Calculated properties

MgAu7 (space group Fm-3m) was studied in r2SCAN, where its field gradient Vzz (Mg) equals 0.00 ×10²¹ V/m². Within r2SCAN+rVV10, Fr2MnTe2S6 (space group P-3c1) is found to have a field gradient Vzz (Te) of -39.5 ×10²¹ V/m², a field gradient's asymmetry (Te) of 0.00, a field gradient Vzz (S) of 20.9 ×10²¹ V/m², a field gradient's asymmetry (S) of 0.12, a quadrupole coupling size (S) of 35.2 MHz and a highest NQR line (S) of 17.6 MHz.